First-principles data

zincite (zinc oxide), Ag_Zn–H_i, charge +1, spin 1/2, about Cs symmetry; r²SCAN on HSE06 geometries (remark: sensitive to the k-mesh); net spin on all the Ag atoms 0.33 electrons; net spin on all the H atoms -0.01 electrons; net spin on all the O atoms 0.62 electrons; net spin on all the Zn atoms 0.06 electrons